DFT results

Crystal & Space group & System & Functional & Surface energy [J/m2] \\
\hline
NaTiAsCl & R3m & (11-20) surface, 7.0 Å film & DFT (LDA) & 0.39 \\
(11$\bar{2}$0) trigonal SnCdPbTe$_{3}$ surface & P3m1, No. 156 & slab thickness = 8.8 Å & PET-MAD-S 1.6 (machine-learned potential) & 0.17 \\